Calculated properties

According to r²SCAN molecular dynamics, the recoil ejection of SiCl from the surface of H-terminated Si(100)-(2×1) (initially one H per dimer atom) with 6.8 H atoms per nm² replaced by Cl (9.526 eV of recoil energy imparted along the outward normal to the entire SiCl moiety, attached via 3 Si–Si bonds with its Si lying 1.94 Å beneath the topmost atom, 1.18 nm² simulation cell, 0 K, single run) has an outward z-displacement of SiCl at time 9.72 fs of 0.51 Å, an outward z-displacement of SiCl at time 20.19 fs of 1.01 Å, an outward z-displacement of SiCl at time 33.85 fs of 1.55 Å, an outward z-displacement of SiCl at time 50.62 fs of 2.07 Å, an outward z-displacement of SiCl at time 69.29 fs of 2.55 Å and an outward z-displacement of SiCl at time 91.66 fs of 3.03 Å.
At the r²SCAN molecular dynamics level, the recoil ejection of SiCl from the surface of slab of Si0.5Ge0.5(100)-(2×1) with one Cl at each end of every surface dimer (COM kick to SiCl along the outward normal, E_recoil = 7.69 eV, 3 Si-Ge bonds to slab, group's Si at depth 2.03 Å from topmost atom, A_cell = 1.22 nm², T = 0 K, one run) shows an outward z-displacement of SiCl at time 12.38 fs of 0.58 Å, an outward z-displacement of SiCl at time 24.25 fs of 1.07 Å, an outward z-displacement of SiCl at time 37.85 fs of 1.53 Å, an outward z-displacement of SiCl at time 54.86 fs of 2.00 Å, an outward z-displacement of SiCl at time 74.87 fs of 2.50 Å and an outward z-displacement of SiCl at time 98.87 fs of 3.04 Å.